Calculated properties

Crystal & Symmetry & Functional & Result \\
\hline
TlSe-type InTlSe2 & - & py-sc-fermi, on r2SCAN+rVV10's energies with HSE06's band edges & log10 of the dissolved donor atoms per cm³ 18.9; log10 of the free electrons per cm³ at 300 K 16.8; Fermi level at 300 K, below the conduction-band bottom 0.12 eV \\
tetragonal BeGeAs2 & No. 122 & py-sc-fermi, on r2SCAN's energies with HSE06's band edges & log10 of the dissolved donor atoms per cm³ 16.5 \\
monoclinic ZnLi2GeO4 & No. 7 & py-sc-fermi, on r2SCAN's energies with HSE06's band edges & log10 of the dissolved donor atoms per cm³ 13.6 \\